Calculations on a Ga atom (bonded to 5 O; 3.87 Å from the defect) at an O vacancy (charge +2; the missing O was bonded to 3 Ga; nearest metals Ga at 1.6 Å, Ga at 2.2 Å, Ga at 2.6 Å, Ga at 3.3 Å and Ga at 3.4 Å) in amorphous Ga-Zn mixed oxide with a molar Ga-to-Zn ratio of 5:1 with HSE06 on r²SCAN geometries (remark: such values missed their lab check; a learned potential made the glass; includes a lasting rearrangement of the glass) yield a nuclear quadrupole coupling constant C_Q of ⁷¹Ga of 20.2 MHz.
With HSE06-D3(BJ)//r²SCAN+rVV10, we obtain for the reaction CuCl(CO)* + CO(g) → CuCl(CO)2* at a top Cu atom (originally bonded to 1 O) on clean Cu2O(111) slab (1.24 nm² supercell) (remark: not checked against measurements; a state may be metastable; its electronic state is in doubt) a reaction energy of ligand uptake of -0.78 eV.
With r2SCAN meta-GGA, we obtain for Al at the coincidence interface of W(001) with TiN(001) (substituting on the most compressed W site, one solute atom per 0.80 nm², matched at 8:9 surface cells, rotated by 45°, TiN strained by -0.2% and -0.2%) (remark: not checked against measurements; an idealized interface, with no sites tried inside the TiN) an E_seg relative to a substitutional site in bulk W (negative if bound) of -1.00 eV.
With HSE06 hybrid DFT, we obtain for interstitial hydrogen near the Si(001)/SiO2 interface (model 2) (depth 0.1 Å in Si (interface 1), bonded to 2 Si in charge state +1 and to 1 Si in charge state -1) (remark: one site in one model; a metastable level; includes a wider rearrangement of the stack; its rebonding leaves an atom further out short of a bond; its depth differs with its charge; this method missed its lab check) a +1/0 trap level above the silicon valence band edge of 0.83 eV, a trap depth below the Si conduction band, +1/0 transition of 0.29 eV, an E_t − E_v (+1/0), a-SiO2 of 4.60 eV and a trap level (+1/0) below E_C of a-SiO2 of 2.87 eV.
With HSE06 hybrid DFT, we obtain for a regular As-As bond with added O near the interface of Al2O3 on As-terminated GaAs(001) (1.0 Å into the GaAs from interface 1, the upper As-terminated (001) face of GaAs against Al2O3) (remark: one site in one model; the passivant doesn't stay bonded at the defect; the defect moves or rebonds away from this site; this method missed its lab check) an a_iso (75As, atom with the most spin, q = -1) of 122.3 MHz.
Calculations on sphalerite-structure ZnS:Mg (41.7 at.% of cations) (zero stress, one Zn28Mg20S48 special quasirandom structure (SQS)) with r²SCAN+rVV10 yield an effective coordination number of Zn of 4.0, a mean bond length at Zn sites of 2.339 Å, an effective coordination number of Mg of 4.0, a mean bond length at Mg sites of 2.428 Å, an effective coordination number of S of 4.0 and a mean bond length at S sites of 2.372 Å.
Calculations on a Hf atom (bonded to 6 O at 1.92 to 2.39 Å; 2.5 Å from the defect's centre; 6.1 Å into the amorphous HfO2 from the interface) at an O vacancy (charge +2; 4.2 Å into the amorphous HfO2 from the interface) in a stack of 1L MoS2 covered by amorphous HfO2 with r²SCAN ΔSCF on HSE06+D3(BJ) geometries (remark: atoms' shifts narrowly missed their lab check; one small model of the interface; the frozen core made Hf's shifts 21% too large in test molecules) yield a Hf 4f binding energy shift relative to the average inside the defect-free amorphous HfO2 of 0.44 eV.
Calculations on In_P near the interface of pseudomorphic In0.5Ga0.5As on InP(001) (5.2 Å deep in InP, measured from interface 1, 4-fold coordinated by In) with HISS (remark: one site in one model; not converged with the cell's size; the same calculation in HSE06 missed its lab check) yield an effective correlation energy U_eff at charge state +1 of 0.48 eV.